First-principles data

| Formula | Symmetry | System | Functional | Remark | Result |
|---|---|---|---|---|---|
| SnZrBr6 | C2/m | sheet, 1 layer | rVV10 | - | cleavage energy E_cl 0.26 J/m² |
| cubic InAuSb | F-43m | - | PBEsol | - | DOS near E_F (about ±0.4 eV) 0.518 states/eV per atom |
| Pt3Au2 | - | (0001) film, about 12 Å thick ({111} on the underlying cubic axes), with Ni for the outermost Pt | PBEsol | - | average distance from each atom to its closest neighbor 2.652 Å; nearest-neighbour distance from a substitution site to the rest of the slab 2.616 Å |
| Pb2CdSeTe2 | P3m1 | (11-20) surface, 10.9 Å film | r2SCAN+rVV10+SOC | - | conduction band minimum below the vacuum level 4.28 eV |
| Ti | C2/m | Hf substituting for Ti (site 1 of 2), 1 in 36 | LDA (VWN) | - | DOS near E_F (about ±0.4 eV) 1.525 states/eV per atom |
| Ru5Nb3Ti2 | - | thin (100)-oriented layer, thickness ≈ 13 Å, indexed as {211} in the underlying cubic cell, Co substituted for the outermost Ru | r2SCAN | - | vacuum work function 3.96 eV |
| tetragonal CuRh4Fe3 | P4/mmm | Cd_Cu center, sublattice concentration 1/4 | PBEsol | - | cell parameter a 4.199 Å; lattice parameter c 5.958 Å; average distance from the dopant site to its 8 nearest neighbors 2.648 Å; relative change in mean atomic volume 1.887 % |
| ZrW2Cr2MoN6 | P312 | - | HSE06 | - | theoretical band gap 0.00 eV |
| TiHf3S5Se3 | - | neutral V_Hf center (site 2 of 3) in a sheet, calculated in a cell of 36 atoms | r2SCAN | doubtful | conduction band minimum below the vacuum level 5.12 eV |
| rhombohedral Sn3Pt2(10-11) | R-3c | 5.6 Å thick film | HSE06 | - | DOS near E_F (about ±0.2 eV) 0.376 states/eV per atom |
| Nb5Ag | P2/m | - | PBEsol | - | DOS near E_F (about ±0.4 eV) 0.952 states/eV per atom |
| tetragonal PtBaN | P42/mmc | Au_Pt center, sublattice concentration 1/8 | GAM | - | DOS near E_F (about ±0.4 eV) 0.393 states/eV per atom |